Simulation summary

transition-state theory on rev-vdW-DF2//r2SCAN+rVV10 gives the reaction O-[C5H13O2Si]* + MoO2Cl2 → O-MoO2Cl* + [C5H13O2Si]Cl at a full inhibitor layer of trimethoxy(propyl)silane (bound by Si(nPr)(OMe)3 + H* → SiC5H13O2* + CH4O; 1.8 per nm²) on TiN(111) ending in a complete oxygen layer at the would-be nitrogen sites, with every third O atom bonded to H (1.62 nm² cell, gas at 10 Pa) (remark: not checked against measurements; a surface atom is drawn up, over an unknown barrier; from a constrained structure, not a true saddle; other bonds change too; the adsorbed precursor is ionized, so this holds only at about one per cell; with estimated vibrations) a log10 of the net rate per site in s⁻¹ at 250 °C, for this reaction in the absence of competing ones of -5.1, a log10 of the net rate per site in s⁻¹ at 400 °C, for this reaction in the absence of competing ones of -4.1 and a log10 of the net rate per site in s⁻¹ at 550 °C, for this reaction in the absence of competing ones of -3.5.
B2GP-PLYP-D3(BJ)//ωB97X-D3(BJ) gives non-resonant production of the fragment ion pair Cr⁺ + PF3⁻ by electron impact on gaseous Cr(PF3) (remark: not checked against measurements) a reaction threshold energy from thermochemistry at 0 K of 7.18 eV.
r2SCAN+rVV10 predicts that the reaction O(surface) + H2S(g) → S(surface) + H2O(g) on rearranged form of bare β-Ga2O3(010), after replacing 2.9 O per nm² by S (1.37 nm² cell) (remark: not checked against measurements) has a cumulative average reaction energy up to this coverage, starting from zero of -1.24 eV and a mean reaction energy between 0.7 nm⁻² and this coverage of -1.21 eV.
HSE06 ΔSCF on r2SCAN+rVV10 geometries predicts that a Cl atom (bonded to Mo, and to Zn of the surface; Cl-Mo 2.69 Å, Cl-surface Zn 2.34 Å) of intact adsorbed MoO2Cl2 on hydroxylated wurtzite ZnO(0001), with 5.6 bridging OH per nm² (coverage 0.92 per nm²) (remark: its lab check passed, but had no case like this; the slab has an unscreened polarization field; partly dissociated, with a bond stretched by over 18%; the slab's own field lowers the top's lines by roughly 0.2 eV against the substrate's; a bond of the surface opens) has a Cl 2p3/2 BE (vs. E_vac of the adsorbate-free surface, one-point calibration to experiment) of 201.94 eV.